Calculated properties

Q: What does DFT-PBE give for Hf2S (P63/mmc) (+0.5% biaxial strain in the (11-20) plane)?
A: The density of states N(E) averaged over approximately EF ± 0.2 eV is 0.455 states/eV per atom, the E_strain is 0.678 meV/atom and the average in-plane stress (tensile positive) is 1.236 GPa.